Calculated properties

At the r2SCAN+rVV10 level, S<sub>2</sub>Se<sub>3</sub>Sn<sub>3</sub>Ti (P3m1) (remark: without LO-TO splitting) shows a highest zone-center phonon frequency of 345 cm⁻¹. At the r²SCAN level, IIn<sub>2</sub>LaO<sub>4</sub> (P4/mmm) (remark: without LO-TO splitting) shows a highest zone-center phonon frequency of 518 cm⁻¹. At the r²SCAN level, Ag<sub>4</sub>Al<sub>3</sub> (Immm) (+1% biaxial strain in the (001) plane) (remark: without LO-TO splitting) shows a highest zone-center phonon frequency of 287 cm⁻¹. According to PET-OMat-S (machine-learned potential), MnPbPd<sub>2</sub> (Fm-3m) (+2.4% biaxial strain in the (001) plane, other dimensions held) (remark: without LO-TO splitting) has a highest zone-center phonon frequency of 131 cm⁻¹.